{"formula": "C8H20AuF6N4P", "sg": "C2/m, No. 12", "xc": "r2SCAN+rVV10", "first-neighbor distance r(N–H) [angstrom]": 1.01, "first-neighbor distance r(H–C) [angstrom]": 1.09, "first-neighbor distance r(N–C) [angstrom]": 1.33, "first-neighbor distance r(P–F) [angstrom]": 1.62, "first-neighbor distance r(Au–C) [angstrom]": 2.05}
{"formula": "TiMoGa", "sg": "I4/mmm, No. 139", "xc": "r2SCAN meta-GGA", "distance between nearest molybdenum atoms [angstrom]": 2.62, "first-neighbor distance r(Ti–Ga) [angstrom]": 2.63}
{"formula": "ZrAu3Zn2", "sg": "P-3m1, No. 164", "xc": "r2SCAN meta-GGA", "first-neighbor distance r(Au–Zn) [angstrom]": 2.61, "first-neighbor distance r(Zr–Au) [angstrom]": 2.84}
{"formula": "KBiZn2Cl8", "sg": "R-3, No. 148", "xc": "r2SCAN+rVV10", "first-neighbor distance r(Zn–Cl) [angstrom]": 2.18, "first-neighbor distance r(Bi–Cl) [angstrom]": 2.72, "first-neighbor distance r(K–Cl) [angstrom]": 3.57}
{"formula": "Pb2InGaS5", "sg": "Cmc21, No. 36", "xc": "r2SCAN meta-GGA", "first-neighbor distance r(Ga–S) [angstrom]": 2.23, "first-neighbor distance r(In–S) [angstrom]": 2.59, "first-neighbor distance r(Pb–S) [angstrom]": 2.79}
{"formula": "BaSr2MnS4", "sg": "Cmcm, No. 63", "xc": "r2SCAN+rVV10", "first-neighbor distance r(Mn–S) [angstrom]": 2.36, "first-neighbor distance r(Sr–S) [angstrom]": 2.89, "first-neighbor distance r(Ba–S) [angstrom]": 3.25}
{"formula": "KEuO2", "sg": "P63/mmc", "xc": "r2SCAN meta-GGA", "first-neighbor distance r(Eu–O) [angstrom]": 2.36, "first-neighbor distance r(K–O) [angstrom]": 2.82}
{"formula": "Ac2UPuN4", "sg": "P2/m", "xc": "r2SCAN meta-GGA", "first-neighbor distance r(U–N) [angstrom]": 2.28, "first-neighbor distance r(Pu–N) [angstrom]": 2.49, "first-neighbor distance r(Ac–N) [angstrom]": 2.73}
{"formula": "Sr4GaAl3", "sg": "Pmm2, No. 25", "xc": "r2SCAN meta-GGA", "first-neighbor distance r(Ga–Al) [angstrom]": 2.61, "distance between nearest aluminum atoms [angstrom]": 2.65, "first-neighbor distance r(Sr–Al) [angstrom]": 3.37, "first-neighbor distance r(Sr–Ga) [angstrom]": 3.40}
{"formula": "Rb2AuSbS4", "sg": "Pbcm, No. 57", "xc": "r2SCAN+rVV10", "first-neighbor distance r(Au–S) [angstrom]": 2.29, "first-neighbor distance r(Sb–S) [angstrom]": 2.31, "first-neighbor distance r(Rb–S) [angstrom]": 3.31}
{"formula": "La3MnGa3", "sg": "C2/m, No. 12", "xc": "r2SCAN meta-GGA", "distance between nearest gallium atoms [angstrom]": 2.63, "first-neighbor distance r(Mn–Ga) [angstrom]": 2.67, "first-neighbor distance r(La–Ga) [angstrom]": 3.22}
{"formula": "ZnCo4Se8", "sg": "F-43m, No. 216", "xc": "r2SCAN meta-GGA", "first-neighbor distance r(Co–Se) [angstrom]": 2.35, "first-neighbor distance r(Zn–Se) [angstrom]": 2.40}
{"formula": "C16H28CuN4O14", "sg": "P-1, No. 2", "xc": "r2SCAN+rVV10", "first-neighbor distance r(Cu–O) [angstrom]": 1.96}
{"formula": "BaPuCl5", "sg": "C2/c, No. 15", "xc": "r2SCAN+U", "first-neighbor distance r(Pu–Cl) [angstrom]": 2.67, "first-neighbor distance r(Ba–Cl) [angstrom]": 3.02}
{"formula": "PdCu3Al4", "sg": "P4/mmm, No. 123", "xc": "r2SCAN meta-GGA", "first-neighbor distance r(Cu–Al) [angstrom]": 2.55, "first-neighbor distance r(Pd–Al) [angstrom]": 2.62}
{"formula": "V6Mo5Fe", "sg": "Immm", "xc": "r2SCAN meta-GGA", "first-neighbor distance r(V–Mo) [angstrom]": 2.59, "first-neighbor distance r(V–Fe) [angstrom]": 2.62}
{"formula": "Fe2CoIr3", "sg": "Cmmm, No. 65", "xc": "r2SCAN meta-GGA", "first-neighbor distance r(Co–Ir) [angstrom]": 2.57, "first-neighbor distance r(Fe–Ir) [angstrom]": 2.58}
{"formula": "BaCoGe3", "sg": "I4mm, No. 107", "xc": "r2SCAN meta-GGA", "first-neighbor distance r(Co–Ge) [angstrom]": 2.42, "first-neighbor distance r(Ba–Ge) [angstrom]": 3.28}
{"formula": "Co2VGe", "sg": "P63/mmc, No. 194", "xc": "r2SCAN meta-GGA", "first-neighbor distance r(Co–Ge) [angstrom]": 2.34, "first-neighbor distance r(Co–V) [angstrom]": 2.53}
{"formula": "Pt2CuZn4", "sg": "P21/c", "xc": "r2SCAN meta-GGA", "first-neighbor distance r(Cu–Zn) [angstrom]": 2.45, "first-neighbor distance r(Pt–Zn) [angstrom]": 2.53}
{"formula": "CaMnO3", "sg": "I4/mcm", "xc": "r2SCAN+U", "first-neighbor distance r(Mn–O) [angstrom]": 1.89, "first-neighbor distance r(Ca–O) [angstrom]": 2.38}
{"formula": "Li2MgNpS4", "sg": "P2/m, No. 10", "xc": "r2SCAN meta-GGA", "first-neighbor distance r(Mg–S) [angstrom]": 2.63, "first-neighbor distance r(Np–S) [angstrom]": 2.64, "first-neighbor distance r(Li–S) [angstrom]": 2.65}
{"formula": "CaCrGe3", "sg": "P63/mmc", "xc": "r2SCAN meta-GGA", "distance between nearest germanium atoms [angstrom]": 2.52, "first-neighbor distance r(Cr–Ge) [angstrom]": 2.54, "first-neighbor distance r(Ca–Ge) [angstrom]": 3.09}
{"formula": "Ta9Nb2", "sg": "C2/m", "xc": "r2SCAN meta-GGA", "first-neighbor distance r(Ta–Nb) [angstrom]": 2.83, "distance between nearest tantalum atoms [angstrom]": 2.85}
{"formula": "Tl3Pm2AcTe6", "sg": "C2/m", "xc": "r2SCAN+rVV10", "first-neighbor distance r(Pm–Te) [angstrom]": 3.16, "first-neighbor distance r(Ac–Te) [angstrom]": 3.29, "first-neighbor distance r(Tl–Te) [angstrom]": 3.39}
{"formula": "Cs3WF7", "sg": "P4/mbm, No. 127", "xc": "r2SCAN+U", "first-neighbor distance r(W–F) [angstrom]": 1.96, "first-neighbor distance r(Cs–F) [angstrom]": 2.96}
{"formula": "BaAg6Ga2", "sg": "P4/mmm, No. 123", "xc": "r2SCAN meta-GGA", "distance between nearest gallium atoms [angstrom]": 2.61, "first-neighbor distance r(Ag–Ga) [angstrom]": 2.70, "distance between nearest silver atoms [angstrom]": 2.85, "first-neighbor distance r(Ba–Ag) [angstrom]": 3.50}
{"formula": "Sc6Ni5Al", "sg": "Cmmm, No. 65", "xc": "r2SCAN meta-GGA", "first-neighbor distance r(Sc–Ni) [angstrom]": 2.65, "first-neighbor distance r(Sc–Al) [angstrom]": 2.81}
{"formula": "Cs2LaGdS4", "sg": "P-3m1", "xc": "r2SCAN+rVV10", "first-neighbor distance r(Gd–S) [angstrom]": 2.82, "first-neighbor distance r(La–S) [angstrom]": 2.89, "first-neighbor distance r(Cs–S) [angstrom]": 3.49}
{"formula": "YCu", "sg": "Pm-3m", "xc": "r2SCAN meta-GGA", "first-neighbor distance r(Y–Cu) [angstrom]": 3.00}
{"formula": "MgCu2As2", "sg": "I4/mmm, No. 139", "xc": "r2SCAN meta-GGA", "first-neighbor distance r(Cu–As) [angstrom]": 2.46, "first-neighbor distance r(Mg–As) [angstrom]": 3.01}
{"formula": "BiNiTaO6", "sg": "P42nm, No. 102", "xc": "r2SCAN+U", "first-neighbor distance r(Ta–O) [angstrom]": 1.96, "first-neighbor distance r(Ni–O) [angstrom]": 2.06, "first-neighbor distance r(Bi–O) [angstrom]": 2.09}